RPBE//r²SCAN+rVV10 predicts that the reaction GeH4(g) + H* → GeH3* + H2(g) (exchange with a surface group; the molecule's Ge atom gives one of its own H atoms to the leaving group, and takes the surface's) at a surface Si atom on H-passivated Si(001)-(2×1) with +1.5% biaxial in-plane strain (surface supercell of 2.44 nm²) (remark: not checked against measurements) has an adsorption energy before reaction (negative if bound) of 0.18 eV, a reaction energy (from the separated reactants to the separated products) of -0.10 eV, a reaction energy (from the separated reactants to the adsorbed products, before desorption) of -0.10 eV and a desorption energy of the gaseous product of 0.00 eV.
HSE06-D3(BJ)//r²SCAN+rVV10 with a ωB97M-V cluster correction predicts that the etch step (*O)3Si(CH3) + HCl(g) → (*O)2SiCl(CH3) + *OH (HCl breaking the Si-O back bond) on amorphous SiO2 with 4.1 Si-CH3 per nm² (at the Si that starts bonded to O at 1.62, O at 1.64, O at 1.67 and C at 1.85 Å, whose 1.62 Å bond breaks, 1.45 nm² cell) (remark: not checked against measurements; one patch of a glass that a learned potential made; one site of one small amorphous model) has an adsorption energy before reaction (negative if bound) of -0.30 eV.